Q: What does RPBE//rev-vdW-DF2 give for the reaction PF* → F* + P* on Co/Si-terminated CoSi2(110)?
A: The E_TS − E_IS, with the adsorbed reactant as initial state is 0.47 eV.

Q: What does optB88-vdW//rev-vdW-DF2 give for the reaction Al(N(CH3)2)(Me-amd)* → Al(Me-amd)* + N(CH3)2* on Al/Cu-terminated θ-CuAl2(101) (Me-amd: N,N'-dimethylacetamidinate) (remark: the same calculation in rev-vdW-DF2 missed its lab check)?
A: The E_TS − E_IS, with the adsorbed reactant as initial state is 0.79 eV.

Task: estimate the optB88-vdW//rev-vdW-DF2 result for the reaction CH3CH2OH* → CH2CH2OH* + H* on Rh(111) precovered with 2.5 Me-amd per nm² (1.57 nm² cell, Me-amd: N,N'-dimethylacetamidinate) (remark: the same calculation in rev-vdW-DF2 missed its lab check on clean surfaces' barriers).
Answer: E_TS − E_IS, with the adsorbed reactant as initial state 0.98 eV and reverse E_a relative to isolated adsorbed products 0.67 eV

Q: What does r2SCAN+rVV10//rev-vdW-DF2 give for SiH3N(CH3)2(ads) → SiH2N(CH3)2(ads) + H(ads) on NbSi2(10-12) (Si termination, F precoverage 16.3 nm⁻²) (surface cell area 1.53 nm²) (remark: the same calculation in rev-vdW-DF2 missed its lab check on clean surfaces' barriers; the surface itself rearranges; it may split as it lands; the layer has a lower arrangement that the search missed; the layer rearranges into a higher form than its reference, and a lower one may exist; may include a further rebuilding of the surface)?
A: The E_TS − E_IS, with the adsorbed reactant as initial state is 0.78 eV.

Q: What does rev-vdW-DF2 give for the reaction SiCl2OCH3* → SiClOCH3* + Cl* on Si-terminated ZrSi2(021) (axes c < a < b) (remark: this method missed its lab check)?
A: The E_TS − E_IS, with the adsorbed reactant as initial state is 0.78 eV.

Q: What does rev-vdW-DF2 give for the reaction Al(CH3)2Cl* → Al(CH3)2* + Cl* on Al-terminated γ-TiAl(110) precovered with 6.6 I per nm² (surface cell area 1.37 nm²) (remark: this method missed its lab check on clean surfaces' barriers; the surface itself rearranges; the layer rearranges into a higher form than its reference, and a lower one may exist; an adsorbed state may be short-lived; may include a further rebuilding of the surface)?
A: The E_TS − E_IS, with the adsorbed reactant as initial state is 0.69 eV.

Q: What does optB88-vdW//rev-vdW-DF2 give for the reaction Ru(Me-amd)2(CO)2* → Ru(Me-amd)(CO)2* + Me-amd* on Ru(0001) (Me-amd: N,N'-dimethylacetamidinate) (remark: the same calculation in rev-vdW-DF2 missed its lab check; DFT didn't follow the whole path)?
A: The E_TS − E_IS, with the adsorbed reactant as initial state is 0.22 eV and the apparent activation energy relative to the gas-phase reactant is -4.39 eV.

Q: What does rev-vdW-DF2 give for *Al(C2H5)F2 → *Al(C2H5)F + *F on Ni2Al3(10-11) (Al-terminated) (remark: this method missed its lab check)?
A: The E_TS − E_IS, with the adsorbed reactant as initial state is 0.51 eV and the apparent activation energy relative to the gas-phase reactant is -1.85 eV.

Q: What does r2SCAN+rVV10//rev-vdW-DF2 give for the dissociation step *Hf(NH3)F2 → *HfF2 + *NH3 on the (100) facet of HfN terminated by both Hf and N (remark: the same calculation in rev-vdW-DF2 missed its lab check)?
A: The E_TS − E_IS, with the adsorbed reactant as initial state is 1.01 eV.

Task: estimate the optB88-vdW//rev-vdW-DF2 result for the reaction MoI4* → MoI3* + I* on Mo(110) precovered with 10.7 O per nm² (1.12 nm² cell) (remark: the same calculation in rev-vdW-DF2 missed its lab check on clean surfaces' barriers; the layer rearranges into a higher form than its reference, and a lower one may exist; it may split as it lands; the layer has a lower arrangement that the search missed; the saddle has no imaginary mode on a rigid slab).
Answer: E_TS − E_IS, with the adsorbed reactant as initial state 0.85 eV

Task: estimate the rev-vdW-DF2 result for the reaction CH3CH2OH* → CH3CHOH* + H* on Ir(111) precovered with 7.8 CO per nm² (1.03 nm² cell) (remark: this method missed its lab check on clean surfaces' barriers; the layer rearranges into a higher form than its reference, and a lower one may exist).
Answer: E_TS − E_IS, with the adsorbed reactant as initial state 1.08 eV, reverse E_a relative to isolated adsorbed products 0.91 eV, apparent activation energy relative to the gas-phase reactant 0.53 eV and TS energy shift, covered minus clean surface, gas-referenced 0.65 eV

Task: estimate the RPBE//rev-vdW-DF2 result for the reaction Ru(EtCp)2* → Ru(EtCp)* + (EtCp)* on Al-terminated RuAl(100) precovered with 14.9 Al per nm² (1.61 nm² cell) (remark: the barrier may be too high, as the path starts above the reactants' lowest state; the layer is metastable; the path may rise further; only an estimate, as no saddle converged; the reactant is unbound in this method, so this means little).
Answer: E_TS − E_IS, with the adsorbed reactant as initial state 2.51 eV

Task: estimate the optB88-vdW//rev-vdW-DF2 result for the decomposition of surface-bound CH3CH2OH to surface-bound CH3CH2O and hydrogen adatom on Pt(111) (remark: the same calculation in rev-vdW-DF2 missed its lab check).
Answer: E_TS − E_IS, with the adsorbed reactant as initial state 0.88 eV and apparent activation energy relative to the gas-phase reactant 0.15 eV

Task: estimate the rev-vdW-DF2 result for AlH(CH3)2* → AlH(CH3)* + CH3* on the Al/Ir-terminated IrAl(110) surface with 3.9 preadsorbed Al atoms/nm² (surface cell area 1.02 nm²) (remark: this method missed its lab check on clean surfaces' barriers; it may split as it lands; the saddle is mainly another motion than the bond's breaking).
Answer: E_TS − E_IS, with the adsorbed reactant as initial state 0.66 eV

Q: What does r2SCAN+rVV10//rev-vdW-DF2 give for the reaction NiCp(NO)* → Ni(Cp)* + NO* on Al/Ni-terminated NiAl(110) precovered with 3.0 (Cp) per nm² (1.64 nm² cell) (remark: the same calculation in rev-vdW-DF2 missed its lab check on clean surfaces' barriers)?
A: The E_TS − E_IS, with the adsorbed reactant as initial state is 0.89 eV.

Task: estimate the r2SCAN+rVV10//rev-vdW-DF2 result for the surface reaction Mo(NH3)Br3(ads) → MoBr3(ads) + NH3(ads) on Mo/N-terminated β-Mo2N(001) (remark: the same calculation in rev-vdW-DF2 missed its lab check; may include the slab's own magnetism; the barrier may be far too high, as the path may not begin at the reactant's lowest pose; a reactant or product has no intact minimum; further bonds break past the saddle).
Answer: E_TS − E_IS, with the adsorbed reactant as initial state 0.32 eV